Simulation summary

Q: What does ωB97M(2) with measured sublimation enthalpies give for the reaction Ru(cymene)(chd)(g) + CH3OH(g) + 33/2 O2(g) → Ru(s) + 17 CO2(g) + 13 H2(g) (chd: 1,3-cyclohexadiene, cymene: p-cymene) (remark: the same calculation in ωB97M-V missed its lab check)?
A: The reaction enthalpy at 298 K is -66.79 eV.

Q: What does ωB97M(2) with measured sublimation enthalpies give for the reaction Mo(CH2CHCH2)Cp(CO)2(g) + 3 H2(g) → Mo(s) + 4 C2H4(g) + 2 CO(g) (remark: the same calculation in ωB97M-V missed its lab check)?
A: The reaction enthalpy at 298 K is 1.70 eV.